Formula; Space group; System; Theory; Remark; Result
Ga3AlAsSb3; Pmm2, orthorhombic; -; rMGGAC; doubtful; directionally averaged hole effective mass (harmonic mean) 0.219 m₀
InZn2AgSe4; I-42m, tetragonal; (001) in-plane biaxial strain of -1.5%; SCAN0; -; "computed direct band gap 2.397 eV; strain energy E_s 2.272 meV atom⁻¹; average of the two in-plane principal stresses (tension taken as positive) -0.954 GPa"
SrAg2S2; P-3m1; -; LDA; -; minimum optical phonon frequency ω_min at the Γ point (imaginary modes negative) 65.37 cm⁻¹
SnSiO4; Pnc2, orthorhombic; -; HSE06; without LO-TO splitting; highest-frequency Γ mode without LO–TO splitting 847 cm⁻¹
HfZrN; P3m1; -; PBEsol; -; bulk modulus 169 GPa
ZnGePAs; R3m, rhombohedral; -; N12; -; density of states within about 0.2 eV of the Fermi energy 0.054 states/eV per atom
ZnAlNO; Pmc21; -; vdW-DF-cx; -; V/N 11.2 Å3/atom
PtPdCd; C2/m; on the lattice of PtPdIn; optB86b-vdW; -; density of states within about 0.2 eV of the Fermi energy 0.585 states/eV per atom